PdPt14Ga (space group Amm2) was studied in r2SCAN, where its energy of formation equals -0.09 eV per atom. Within r2SCAN, MoCo10B3 (space group Fm-3m) is found to have an energy of formation of -0.10 eV per atom. Within r2SCAN, Ba3Ag4Zn4 (space group Immm) is found to have an energy of formation of -0.23 eV per atom. CsRbSnTeS2 (space group C2/m) was studied in r2SCAN+rVV10, where its energy of formation equals -1.05 eV per atom. Within r2SCAN, MnPdGe (space group P-62m) is found to have an energy of formation of -0.40 eV per atom. Within r2SCAN, Ti2RhAu (space group P4/mmm) is found to have an energy of formation of -0.60 eV per atom. Within r2SCAN, MnAs2 (space group C2/m) is found to have an energy of formation of -0.09 eV per atom. Within r2SCAN+rVV10, C6H5K2NaO7 (space group P-1) is found to have an energy of formation of -1.12 eV per atom.